Simulation summary

Ag3AuIn8 (space group P422) by DFT (LDA) => E_mix (ref. AgIn2 and AuIn2, both I4/mcm) -3.999 meV per atom